DFT results

AgCsTe2 (space group #12) | DFT-r2SCAN | V/N: 38.1 Å^3/atom
Hf2CdCaO6 (space group #146) | DFT-r2SCAN | net magnetic moment μ: 0.00 μ_B/atom
Sn2InBi3Se8 (space group #12) | DFT-HSE06 | calculated band gap E_g: 0.65 eV
AlCuCe (space group #189) | r²SCAN, from the Fermi surface | direction-averaged plasma frequency: 2.13 eV
NaCu4Sb2 (space group R-3m), (0001) surface | DFT-r2SCAN | γ_surf: 0.35 J/m^2
RhNiLa2 (space group #38) | DFT-r2SCAN | formation enthalpy: -0.53 eV per atom
CrKO2 (space group #194) | r²SCAN+rVV10 | maximum local magnetic moment: 2.43 Bohr magnetons | magnetisation μ_0M: 0.00 T | energy gain of the FM state over the most stable alternative spin configuration: -15 meV per magnetic atom
Pd6PbBi (space group P4/mmm) | DFT-r2SCAN | formation enthalpy: -0.27 eV per atom
Sm2InTe (space group R-3m) | r²SCAN+rVV10 | V/N: 30.6 Å^3/atom
Mo3Nb6Ti (space group #12) | DFT-r2SCAN | compression modulus: 193 GPa
ilmenite-type VCuO3 (space group #148), (0001)-oriented surface | the study of adsorption in HSE06 (starting from r²SCAN's structures) | H adsorption energy (HSE06): -0.83 eV
ZnGa2SnP4 (space group I-42m) | r²SCAN, of the electrons alone, at long wavelengths | refractive index (RI): 3.156 | n_max − n_min: 0.000
Mo2Mg3O9 (space group #11) | DFT-HSE06 | calculated band gap E_g: 5.40 eV
kotulskite (PdTe) (space group #194) | DFT-PBEsol | shear modulus: 23 GPa | E-modulus: 65 GPa
ZnV2O4 (space group Fd-3m), (100) surface | RPBE | E_ads(O) from RPBE: -0.63 eV | E_ads(Cl) from RPBE: -1.92 eV | RPBE adsorption energy difference E_ads(O) − E_ads(Cl): 1.29 eV
W3CoB3 (space group Cmcm), (131) surface, no spin | DFT-r2SCAN | γ_surf: 3.38 J/m^2
Tl8Ti8W7SeO40F8 (space group C2) | r²SCANh | net magnetic moment μ: 0.00 μ_B/atom
GeO (space group #19) | DFT-r2SCAN | hydrogenic donor binding energy: 56.2 meV | hydrogenic donor radius: 9.3 Å | effective static dielectric constant seen by a point charge: 13.4
ordered In0.5Al0.5N (space group #26) | DFT-HSE06 | net magnetic moment μ: 0.00 μ_B/atom
AuKTe (space group #194) | DFT-r2SCAN | net magnetic moment μ: 0.00 μ_B/atom
PbMn2F6 (space group Pnma), neutral Mn vacancy | r²SCAN+U | change in net spin moment caused by a single vacancy: 3 Bohr magnetons
Mg2HfSnS6O24 (space group #146) | DFT-r2SCAN | calculated minimum direct energy gap: 4.63 eV | calculated band gap in the presence of spin-orbit coupling: 4.58 eV
Ag3SiS4 (space group #121) | r²SCAN+rVV10 | V/N: 21.4 Å^3/atom
HfCa6O8 (space group #225) | r²SCAN+rVV10 | volumetric mass density: 4.24 g/cc | decomposition energy (negative if stable): 21 meV/atom | cohesive energy E_c: 6.25 eV per atom